| Formula | Space group | System | Method | Result |
|---|---|---|---|---|
| Au2CdSiS3Te | Cm | - | CAM-B3LYP | calculated Eg^dir 3.567 eV |
| RbBeAs | P63/mmc | - | DFT-LDA | calculated Eg^dir 0.474 eV |
| ScIn3AlN5 | Imm2 | (001)-plane biaxial strain: +1% | DSH | calculated Eg^dir 1.831 eV |
| SiSn | I-4 | (001)-plane biaxial strain: -0.8% | evGW@r2SCAN | calculated Eg^dir 1.449 eV |
| MgIn2Se2Te2 | C2 | - | DFT-LDA | calculated Eg^dir 0.922 eV |
| La2Bi4O8BrCl | I4/mmm | - | HSE06 hybrid DFT | calculated Eg^dir 2.792 eV |
| Se2S | P21 | (001)-plane biaxial strain: -1.2% | DFT-LDA | calculated Eg^dir 1.608 eV |
| CdPb4S4Se | R3m | cell parameters taken from MgPb4S4Se | HSE06 hybrid DFT | calculated Eg^dir 0.979 eV |
| HgInTeI | P3m1 | (0001)-plane biaxial strain: +0.8% | MGGAC | calculated Eg^dir 1.615 eV |
| Sn4GeTe5 | R-3m | - | r2SCAN0 | calculated Eg^dir 0.755 eV |
| Sn3PbO8 | Immm | - | r2SCAN+rVV10 | calculated Eg^dir 0.714 eV |
| C4H8N2O2Te | P-1 | - | r2SCAN+D4 | calculated Eg^dir 2.311 eV |
| arsenic monosulfide (AsS) | C2/c | - | HSE06+D3(BJ) | calculated Eg^dir 2.545 eV |
| Ba2ZnF6 | I4/mmm | (110)-plane biaxial strain: -3% | GLLB-SC | calculated Eg^dir 9.175 eV |
| As4Se2S3 | C2/c | under uniaxial strain of -1.2% in the [100] direction | revPBE0 | calculated Eg^dir 2.256 eV; median optical transition energy 5.585 eV |
| Al4InGaP4As2 | Cm | under uniaxial strain of +4.5% in the [001] direction | B3LYP | calculated Eg^dir 2.548 eV |